Simulation summary

## Pb2FeNbO6 (space group Pmm2), spins alternating (100) planes
GGA-PBEsol results
remark: doubtful
relative energy vs. the run started from ferromagnetic order: -104.9 meV per Fe atom

## BaFeO₃ (space group Pm-3m), non-spin-polarized
WC results
remark: doubtful: it includes the strain energy of another functional's geometry
relative energy vs. the run started from ferromagnetic order: 899.4 meV per Fe atom

## NaFeSn2O6 (space group C2/c), spins alternating (001) planes
GGA-PBE results
remark: doubtful: it includes the strain energy of another functional's geometry
relative energy vs. the run started from ferromagnetic order: -61.18 meV per Fe atom

## L10 FePd (space group P4/mmm), spins alternating (110) planes
GGA-PBE results
remark: doubtful: it includes the strain energy of another functional's geometry
relative energy vs. the run started from ferromagnetic order: 302.1 meV per Fe atom

## perovskite strontium ferrate(IV), ferromagnetic (111) sheets with alternating magnetization
GGA-PBE results
remark: doubtful
relative energy vs. the run started from ferromagnetic order: 253.6 meV per Fe atom

## bismuth ferrite (space group R3c), non-spin-polarized
r²SCAN results
remark: doubtful: it includes the strain energy of another functional's geometry
relative energy vs. the run started from ferromagnetic order: 893.2 meV per Fe atom

## FeNbO4 (space group Cmmm), spins alternating (001) planes
LAK results
remark: doubtful: it includes the strain energy of another functional's geometry
relative energy vs. the run started from ferromagnetic order: -11.15 meV per Fe atom

## BaFeF₄ (space group Cmc2₁), non-spin-polarized
WC results
relative energy vs. the run started from ferromagnetic order: 1592 meV per Fe atom